SnC (F-43m), on the lattice of WC
functional: DFT (PBE)
mean distance to the nearest neighbour: 2.036 Å
mean distance from the Sn site to its 4 nearest neighbours: 2.036 Å

TaSe2, sheet, +1.2% biaxial strain in its plane
functional: DFT (PBE)
mean distance to the nearest neighbour: 2.624 Å
height between the outermost atoms: 3.329 Å
shortest distance from Se to its first shell of neighbours: 2.624 Å
longest distance from Se to its first shell of neighbours: 2.624 Å

Al1 In2 P1 Sb2 (No. 119), cell parameters taken from In2AlAsSb2
functional: DFT (PBEsol)
mean distance to the nearest neighbour: 2.660 Å
mean distance from the P site to its 4 nearest neighbours: 2.626 Å

Ba1 Cl1 F1 (No. 129), cell parameters taken from PbFCl
functional: DFT (PBE)
mean distance to the nearest neighbour: 2.775 Å
mean distance from the Ba site to its 4 nearest neighbours: 2.598 Å

La1 O3 Y1 (No. 164), sheared by +1.12% between the [11-20] and [1-100] axes
functional: DFT (PBE)
mean distance to the nearest neighbour: 2.363 Å
shortest distance from La to its first shell of neighbours: 2.320 Å
longest distance from La to its first shell of neighbours: 2.725 Å

AgAsO2 (C2), +1.5% uniaxial strain along [001], other dimensions held
functional: DFT (PBEsol)
mean distance to the nearest neighbour: 1.898 Å
shortest distance from Ag to its first shell of neighbours: 2.295 Å
longest distance from Ag to its first shell of neighbours: 2.619 Å

Cd1 Se2 Zn1 (No. 156), cell parameters taken from MgZnSe2
functional: DFT (PBEsol)
mean distance to the nearest neighbour: 2.461 Å
mean distance from the Cd site to its 4 nearest neighbours: 2.573 Å

WSeTe, sheet
functional: DFT (PBEsol)
mean distance to the nearest neighbour: 2.594 Å
height between the outermost atoms: 3.492 Å
lattice constant a: 3.383 Å
mean distance from the W site to its 6 nearest neighbours: 2.621 Å

Ge1 In2 O7 Si1 (No. 8), (001) plane strained biaxially by +2.4%, remaining dimensions unchanged
functional: DFT (PBEsol)
mean distance to the nearest neighbour: 1.781 Å
shortest distance from O to its first shell of neighbours: 1.625 Å
longest distance from O to its first shell of neighbours: 1.773 Å

Li2 Nb1 O6 Ta1 (No. 146), +2.4% [11-20] uniaxial strain, lateral dimensions fixed
functional: DFT (PBEsol)
mean distance to the nearest neighbour: 1.939 Å
shortest distance from Ta to its first shell of neighbours: 1.903 Å
longest distance from Ta to its first shell of neighbours: 2.108 Å

Ni1 P2 S4 (No. 12), cell parameters taken from NiV2S4
functional: DFT (PBE)
mean distance to the nearest neighbour: 2.252 Å
mean distance from the P site to its 9 nearest neighbours: 2.655 Å

Hf1 O6 Pb1 Sr2 (No. 225), cell parameters taken from Sr2TiPbO6
functional: r2SCAN meta-GGA
mean distance to the nearest neighbour: 2.182 Å
mean distance from the Hf site to its 6 nearest neighbours: 1.998 Å